First-principles data

When EtI adsorbed on bare Cu2O(111) (coverage 0.81 per nm², intact) is calculated with rev-vdW-DF2//r²SCAN+rVV10 (remark: not checked against measurements), the adsorption energy E_ads (negative = exothermic) is -1.15 eV.